DFT results

Calculations on PtCoGeSi (Pmn21) with r2SCAN meta-GGA yield a mean density of states in a window of roughly ±0.2 eV centred on EF of 0.184 states/eV per atom.